Calculated properties

Calculations on a Sb-on-S substitution (site 4 of 5) in Sn₃PtS₇Se (Cm) (1 in 14) with DFT-r2SCAN yield a substitution energy of 1.66 eV. Calculations on the (100) surface of YPdAs (Pnma) (3.5 Å film) with DFT-r2SCAN yield an electron affinity of 2.27 eV. With DFT-PBEsol, we obtain for a neutral Pt vacancy in LaPtAs (P63/mmc) (24-atom cell, from the pure elements) a formation energy of 1.26 eV. Calculations on the (110) surface of Zr3TaSi2 (Fmm2) (9.0 Å film) with DFT-r2SCAN yield a surface energy of 2.31 J/m². Calculations on Hf₂B₃C (Imm2) with DFT-r2SCAN yield a formation energy of -0.70 eV per atom. Calculations on Nb substituting for Zr (site 1 of 2) in HfZrSe2Te2 (P3m1) (1 in 6) with r2SCAN+D3(BJ)-ATM+SOC (remark: doubtful: it includes the strain energy of another functional's geometry) yield a substitution energy of 2.19 eV. With SCAN+rVV10, we obtain for Zr2PdAu (P4/mmm) a density of states within about 0.4 eV of the Fermi level of 0.951 states/eV per atom. Calculations on a (112̄0)-oriented surface of Li₂CaAg₂P₂ (R3̄m) (10.6 Å film) with AM05 yield a calculated smallest direct gap of 0.180 eV.